DFT results

Calculations on one Cr atom on free-standing monolayer 1H-MoS2 with one S vacancy in the upper face, at 4% biaxial tension (where it lands from below) with r2SCAN+rVV10 yield a Bader charge of Cr of 0.96 e, a Hirshfeld moment of Cr of 4.23 μB, a net spin moment of 4 μB, a shortest Cr-S distance of 2.39 Å and a shortest Cr-Mo distance of 2.79 Å. With DFT-r2SCAN, we obtain for Cr(i) migration in MoC [#187] a Bader charge of Cr (at the transition state) of 0.49 e, a magnetic moment of Cr (at the transition state) of 0 μB, a relaxation volume (at the transition state) of 14.2 Å³, a shortest Cr-C distance (at the transition state) of 2.00 Å and a shortest Cr-Mo distance (at the transition state) of 2.15 Å. Calculations on Cr(i) migration in Nb [#229] with DFT-r2SCAN yield a Bader charge of Cr (at the transition state) of -0.65 e, a magnetic moment of Cr (at the transition state) of 0 μB, a relaxation volume (at the transition state) of 18.5 Å³ and a shortest Cr-Nb distance (at the transition state) of 2.14 Å. Calculations on Cr on Ru's site in RuAl [Pm-3m] with DFT-r2SCAN yield a Bader charge of Cr of 0.26 e, a magnetic moment of Cr of 3.17 μB, a relaxation volume of 2.3 Å³, a shortest Cr-Al distance of 2.66 Å and a shortest Cr-Ru distance of 2.93 Å. With DFT-r2SCAN, we obtain for vacancy-mediated Cr diffusion in HfB2 [#191] (on the Hf sublattice, in a pair with one Hf vacancy) a Bader charge of Cr (at the transition state) of 0.84 e, a magnetic moment of Cr (at the transition state) of 2.31 μB, a relaxation volume (at the transition state) of -0.6 Å³, a shortest Cr-B distance (at the transition state) of 2.32 Å and a shortest Cr-Hf distance (at the transition state) of 2.58 Å.